Simulation summary

r2SCAN ΔSCF on r2SCAN+rVV10 geometries predicts that an O atom (bonded to C, and to Ga of the surface; accepting an H bond from O) of intact adsorbed hexafluoroacetylacetone (enol) on amorphous InGaZnO₄ with 6.9 OH groups/nm² (adsorption density 0.86 nm⁻²) (remark: not checked against measurements; one small patch, and a learned potential made the glass; the surface is metastable, as it has a lower form; at best metastable, as a reacted form is lower; a bond of the surface opens) has a core-level O 1s binding-energy shift (relative to O bonded to C in gaseous Hhfac) of -2.01 eV, an initial-state part of the O 1s shift (relative to O bonded to C in gaseous Hhfac) of -1.04 eV and a final-state (screening) part of the O 1s shift (relative to O bonded to C in gaseous Hhfac) of -0.97 eV.